First-principles data

Calculations on a pair made of hafnium on the silicon site and fluorine on the oxygen site in alpha-quartz silicon(IV) oxide (total magnetic moment 1 μB for q = 0 and 0 μB for q = -1, metastable configuration at q = -1) with HSE06 (remark: it has rearranged away from the named sites; one charge is never the lowest (negative U); one vibration describes it poorly; such values missed their lab check) yield a Huang–Rhys factor S for relaxation in charge state 0 from the geometry of charge state -1 of 59, a 1D effective phonon energy ħΩ, charge 0, 0/-1 CCD of 26 meV, a Huang–Rhys factor S for relaxation in charge state -1 from the geometry of charge state 0 of 66, a 1D effective phonon energy ħΩ, charge -1, 0/-1 CCD of 27 meV, a 0 K emission peak width (FWHM) for capture of a CBM electron by the 0 charge state of 0.67 eV and a spectral width of the emission at T = 0 K (h⁺ capture, initial q = -1) of 0.62 eV.